formula & symmetry & system & measured & theory & remark & formation energy [eV/atom] \\
\hline
ordered Rb$_{0.5}$Li$_{0.5}$F & C2/c, no. 15 & - & - & GGA-PBE & doubtful: it includes the strain energy of another functional's geometry & -2.95 \\
TaNbAsP & Cm, no. 8 & - & - & GGA-PBE & - & -0.80 \\
HfSSe & P$\bar{3}$m1, no. 164 & isolated sheet, number of layers: 1 & - & PBE+D3(BJ) & - & -1.42 \\
In6Al5GaS6Se6 & P31m & - & - & PET-OMat-S+D3(BJ) (machine-learned potential) & - & -0.62 \\
TiGeO$_{4}$ & Cmmm, no. 65 & - & - & GGA-PBE & doubtful: it includes the strain energy of another functional's geometry & -2.29 \\
HfPdSi & Pnma, no. 62 & - & - & SevenNet-l3i5 (machine-learned potential) & - & -0.96 \\
GaAl2Sb3 & Imm2 & - & - & GGA-PBEsol & - & -0.11 \\
ordered Zr$_{0.5}$Ti$_{0.5}$O$_{2}$ & Pc, no. 7 & - & ZrTiO4 (Pbcn): formation enthalpy = -2024.1 kJ/mol (298 K) & LDA & doubtful: it includes the strain energy of another functional's geometry & -3.63 \\
CdCl$_{2}$ & R$\bar{3}$m, no. 166 & isolated sheet, number of layers: 1 & - & MACE-MPA-0 (machine-learned potential) & doubtful: it includes the strain energy of another functional's geometry & -1.22 \\
Mg$_{2}$Ag & I4/mmm, no. 139 & - & - & SevenNet-0 (machine-learned potential) & - & -0.16 \\
Au2PbP2 & Cmcm & - & - & LDA & - & -0.16 \\
Cs$_{2}$Au$_{2}$Br$_{3}$Cl$_{3}$ & Fmm2, no. 42 & - & - & vdW-DF2 & doubtful: it includes the strain energy of another functional's geometry & -1.24 \\
β-InSe & P6$_{3}$/mmc, no. 194 & isolated sheet, number of layers: 1 & - & rVV10 & - & -0.41 \\
Cd5S4Se & R3m & - & - & r²SCAN & - & -0.81 \\
InGa$_{2}$N$_{3}$ & Cm, no. 8 & - & - & PBE+D3(BJ) & doubtful: it includes the strain energy of another functional's geometry & -0.43 \\
CoNiAsP & Pmm2, no. 25 & - & - & LAK & doubtful: it includes the strain energy of another functional's geometry & -0.12 \\